Calculated properties

At the binary-encounter-Bethe (BEB) theory on G0W0 levels//ωB97X-D3(BJ) level, gaseous SnH3Br (name: bromotrihydridotin) (remark: not checked against measurements) shows an electron-impact ionisation rate coefficient for Maxwellian electrons at kT = 2 eV of 3e-16 m³/s, an electron-impact ionisation rate coefficient for Maxwellian electrons at kT = 3 eV of 2.6e-15 m³/s, an electron-impact ionisation rate coefficient for Maxwellian electrons at kT = 5 eV of 1.7e-14 m³/s and an electron-impact ionisation rate coefficient for Maxwellian electrons at kT = 10 eV of 8.1e-14 m³/s.
According to r²SCAN, a Ga atom (bonded to 5 O; 3.46 Å from the defect) at an O vacancy holding two H (charge 0; as two H on metals; the missing O was bonded to 2 Ga and 2 Zn; nearest metals Zn at 1.7 Å, Ga at 2.0 Å, Ga at 2.2 Å, Zn at 2.4 Å and Zn at 3.5 Å) in amorphous ternary oxide containing gallium and zinc in a mole ratio of 2 to 1 (remark: such values missed their lab check; a learned potential made the glass) has a ⁷¹Ga quadrupole coupling constant (C_Q) of -7.9 MHz and an asymmetry ηQ of the quadrupole coupling tensor of 0.46.
At the optB88-vdW//rev-vdW-DF2 level, an adlayer of Al(CH3) on Al/Cu-terminated η2-CuAl(001) (axes b < c < a) (1.23 nm² cell) (remark: not checked against measurements; lies above a mixture of thinner and denser layers in rev-vdW-DF2) shows an adsorbate formation energy averaged over the layer, 4.1 nm⁻², with chemical potentials set by Al(s), CH4(g) and H2(g) of -0.08 eV.
According to HSE06 ΔSCF on r2SCAN+rVV10 geometries, a surface In atom (bonded to 5 O, and to O of the adsorbate; 1.4 Å below the adsorbate-free surface's top heavy atom; one of 2 alike) beside the adsorbed product of the step O-H* + Ti(OiPr)4 → O-Ti(OiPr)3* + iPrOH on hydroxylated bixbyite In2O3(111), with 3.4 bridging OH per nm² (coverage 0.56 per nm²) (remark: its lab check passed, but had no case like this; the product may have lower forms) has an In 3d5/2 binding energy shift relative to the substrate peak of 0.18 eV.
At the HSE06 on r2SCAN geometries level, vanadium on the aluminum sublattice at a threading mixed dislocation with b = 1/3⟨11-23⟩ in aluminum nitride AlN [P6_3mc, No. 186] (1/3⟨11-23⟩(1-100) slip system, dislocation line along [0001], lowest-energy core configuration found, 1 defect per 10.0 Å of dislocation length) (remark: not checked against measurements) shows an ε(+1/0) − E_VBM in the bulk of 2.29 eV and an ε(0/-1) − E_VBM in the bulk of 4.67 eV.
At the r²SCAN level, Cu substitution for Si at the Si-terminated NiSi2(111) ∥ N-terminated TiN(111) CSL interface (substituting for Si 3.2 Å from the interface plane, one solute atom per 0.88 nm², matched at 7:12 surface cells, rotated by 10.9°, TiN strained by -2.8% and -2.8%) (remark: not checked against measurements; an idealized interface, with no sites tried inside the TiN) shows a solute segregation energy, referenced to a substitutional site in bulk NiSi2 (negative values favour segregation) of 1.05 eV.
According to PBEsol on HSE06 geometries, the (Zr_{Al}–Ge_{Al}) defect complex in alpha-Al2O3 (charge +1, spin 1/2, about C3 symmetry, nucleus: Al with 6 O at 1.82 to 2.06 Å, 2.92 Å from the atom with the most spin, mean of 3 alike) (remark: this charge is never the stable one; the isotropic part lacks core polarization) has an isotropic component of the aluminum-27 hyperfine interaction of -3.99 MHz and a b(²⁷Al) = (A∥ − A_iso)/2 of 0.46 MHz.
According to HSE06-D3(BJ)//r2SCAN+rVV10 with a ωB97M-V cluster correction, the reaction O-H* + AlMe3 → O-AlMe2* + CH4 (first ligand exchange) on α-cristobalite SiO2(101) with 2.4 OSi(CH3)3 nm⁻² and 2.4 OH nm⁻² (lateral cell size 1.63 nm²) (remark: not checked against measurements) has an energy change on reactant adsorption (adsorbed minus separated) of -0.97 eV, a final-state energy with the by-product desorbed, referenced to the isolated reactants of -2.21 eV and a ΔE_rxn from separated reactants to products still adsorbed on the surface of -2.02 eV.
According to r²SCAN, TaSi2 [P6222] (C40 structure, in tension along [0001], other stresses relaxed) has a strain energy at 1% tensile strain of 1.9 meV/atom, a strain energy at 2.5% tensile strain of 11.6 meV/atom, a strain energy at 5% tensile strain of 42.5 meV/atom, a strain energy at 7.5% tensile strain of 87.5 meV/atom, a strain energy at 10% tensile strain of 143.9 meV/atom and a strain energy at 12.5% tensile strain of 210.1 meV/atom.
According to r2SCAN on HSE06 geometries, the (Mg_{Ga}–C_{O}) defect complex in beta-Ga2O3 [C2/m, No. 12] (charge 0, spin 1/2, on the O site with 3 Ga at a mean 1.91 Å and the Ga site with 6 O at a mean 2.00 Å, about C1 symmetry, nucleus: O with 1 C at 1.42 Å and 2 Ga at 1.91 to 2.17 Å, 1.42 Å from the atom with the most spin) (remark: in a test radical the isotropic part was over 25% off the all-electron value) has a ¹⁷O hyperfine coupling (Axx + Ayy + Azz)/3 of -28.8 MHz and an anisotropic ¹⁷O hyperfine coupling constant b (A∥ = a + 2b) of -21.9 MHz.
At the HSE level, interstitial H near the interface of pseudomorphic Al0.25Ga0.75As on GaAs(001) (7.0 Å into the GaAs from interface 2, bonded to 1 As + 1 Ga at charge +1, bonded to 1 Ga at charge -1, Fermi level at the VBM of GaAs, against H2 molecules) (remark: one site in one model; not checked against measurements) shows a ΔEf, charge state +1 of 0.82 eV and a ΔEf, charge state 0 of 2.05 eV.
According to TASK on r2SCAN geometries, rutile GeO2 (P42/mnm) with a 2.08% F fraction on the O sublattice (1.5×10²¹ cm⁻³) (periodic charge-neutral doping, pristine r2SCAN lattice constants, SOC not included) (remark: not checked against measurements) has an electron–dopant scattering potential (rms matrix element × cell volume) for states 0.73 Å⁻¹ apart and 1.54 eV from the band edge of 26 eV Å³.